How well do first-principles methods describe CdI2-type VBr2?

Density
- calculated, r2SCAN: 4.36 g/cm³
- calculated, r²SCAN+U: 4.29 g/cm³
- expt.: 4.52 g/cm³ (CdI2 type, 293 K, pyknometry)
- expt.: 4.58 g/cm³ (hexagonal)
- expt.: 4.61 g/cm³ (X-ray density)

Cohesive energy
- calculated, r2SCAN: 3.74 eV/atom
- expt.: 3.81 eV per atom (heats of formation)

Formation energy
- calculated, r2SCAN: -1.299 eV/atom
- calculated, r²SCAN+U: -1.213 eV/atom
- expt.: -365.3 kJ/mol, or -1.262 eV/atom (formation enthalpy, 298 K)
- expt.: -83 kcal/mol, or -1.2 eV/atom (formation enthalpy, CdI2 type, 298 K)
- expt.: -87.3 kcal/mol, or -1.26 eV/atom (formation enthalpy, 298 K)